Sc4Au3Sn(10-10) surface (space group R-3m), 6.9 Å film by PET-MAD-S 1.6 (machine-learned potential) => surface energy 1.3 J/m2
AgAuCuSn(010) surface (space group P2_1/m), 9.0 Å film by r2SCAN+SOC (remark: doubtful: it includes the strain energy of another functional's geometry) => surface energy 0.9 J/m2
In2AsSb(100) surface (space group P4/nmm), 11.3 Å film by PBEsol => surface energy 0.4 J/m2
U2N3(10-11) surface (space group P-3m1), 8.3 Å film by SevenNet-l3i5 (machine-learned potential) => surface energy 1.2 J/m2
LiMgH3(11-20) surface (space group R-3), 7.4 Å film by PBEsol => surface energy 0.6 J/m2
Li2ZnGeO4(010) surface (space group Pmn2_1), 11.0 Å film by vdW-DF2 (remark: doubtful: it includes the strain energy of another functional's geometry) => surface energy 0.6 J/m2
orthorhombic LaYO3 (space group Pnma), (100) surface, 9.1 Å film by MACE-MPA-0 (machine-learned potential) => surface energy 0.9 J/m2
RhNi3Si2 (space group Pmc21), (010) surface, 13.8 Å film by LDA (remark: doubtful: it includes the strain energy of another functional's geometry) => surface energy 2.7 J/m2
YRhAl4Ge2(11-20) surface (space group R-3m), 8.2 Å film by PBEsol => surface energy 1.4 J/m2
Ca2CdAsBi(110) surface (space group Cmc2_1), 8.6 Å film by HSE06 => surface energy 0.7 J/m2
VMoRu(100) surface (space group P4/nmm), 7.5 Å film by BEEF-vdW (remark: doubtful: it includes the strain energy of another functional's geometry) => surface energy 2.9 J/m2
CdZn3S2Se2(010) surface (space group Cm), 5.9 Å film by PBEsol => surface energy 0.5 J/m2
MgPt2Al (space group I4/mmm), (100) surface, 4.1 Å film by r2SCAN+rVV10 (remark: doubtful: it includes the strain energy of another functional's geometry) => surface energy 1.7 J/m2
Zn4S3Te(11-20) surface (space group R3m), 5.9 Å film by r²SCAN => surface energy 0.4 J/m2
CuIn(10-10) surface (space group P6/mmm), 6.1 Å film by r²SCAN => surface energy 1.0 J/m2
Ba2CuN2(100) surface (space group I4/mmm), 8.0 Å film by r²SCAN => surface energy 0.8 J/m2
TiSiO4(100) surface (space group P-42_1m), 6.6 Å film by r²SCAN => surface energy 0.9 J/m2
NbPd4(100) surface (space group I4/m), 9.4 Å film by WC (remark: doubtful: it includes the strain energy of another functional's geometry) => surface energy 2.4 J/m2
V2Ru (space group P-3m1), (10-11) surface, 10.7 Å film by HSE06 (remark: doubtful: it includes the strain energy of another functional's geometry) => surface energy 3.2 J/m2
FeN4 (space group P-1), (110) surface, 3.6 Å film by MACE-MPA-0 (machine-learned potential) => surface energy -1.2 J/m2
Pb2CdSSe2(100) surface (space group Imm2), 10.3 Å film by rVV10 (remark: doubtful: it includes the strain energy of another functional's geometry) => surface energy 0.7 J/m2
BeCdSe2 (space group Pna21), (100) surface, 6.7 Å film by PBEsol => surface energy 0.4 J/m2
YScMn2CSi2(010) surface (space group Cm), 3.7 Å film by r²SCAN => surface energy 1.9 J/m2
MoRu2Al(110) surface (space group P4/mmm), 8.4 Å film by LDA (remark: doubtful: it includes the strain energy of another functional's geometry) => surface energy 2.9 J/m2
Nb2MoNi(110) surface (space group P4/mmm), 6.8 Å film by MACE-MPA-0 (machine-learned potential) => surface energy 2.1 J/m2
Y3GeTe2 (space group Immm), (100) surface, 4.2 Å film by SOGGA (remark: doubtful: it includes the strain energy of another functional's geometry) => surface energy 1.0 J/m2
SrAuP (space group P213), (110) surface, 9.3 Å film by PBEsol+D3 (remark: doubtful: it includes the strain energy of another functional's geometry) => surface energy 1.0 J/m2
MgYbGa4(11-20) surface (space group P-6m2), 10.9 Å film by r²SCAN => surface energy 1.0 J/m2
CaPtAs(11-20) surface (space group P-6m2), 4.2 Å film by PET-MAD-S 1.6 (machine-learned potential) => surface energy 1.0 J/m2
Y5PdTe4(110) surface (space group I4/m), 13.4 Å film by r²SCAN => surface energy 0.6 J/m2
IrIn(100) surface (space group C2/m), 12.0 Å film by r²SCAN => surface energy 1.6 J/m2
YFe4Sn6(001) surface (space group I-42m), 9.4 Å film by MACE-MPA-0 (machine-learned potential) => surface energy 0.8 J/m2